With EAM (force field), we obtain for Zr₅Ta₃Co₂Ni₂ (space group Cm) a transverse sound velocity vt of the polycrystalline aggregate of 2.271 km s⁻¹ and a Debye temperature from elastic wave velocities of 295.4 K.

Calculations on Rh4Al9In3 (space group P1) with PET-OMat-S (machine-learned potential) yield a transverse sound velocity vt of the polycrystalline aggregate of 2.424 km s⁻¹ and a Debye temperature from elastic wave velocities of 313.5 K.